Calculated properties

Task: estimate the r2SCAN result for KO12Th2V3 [Fddd].
Answer: D_calc 5.22 g/cm^3, formation energy ΔE_cp relative to the most competing phases -32 meV per atom and cohesive energy per atom 6.50 eV per atom